| formula | symmetry | system | method | result |
|---|---|---|---|---|
| full-Heusler TaFe2Al | Fm-3m | at 4 GPa | PET-MAD-S 1.6+D3(BJ) (machine-learned potential) | volume 12.2 Å³/atom |
| HfFeIrTl | F-43m | - | HSE | energy of formation 0.00 eV/atom |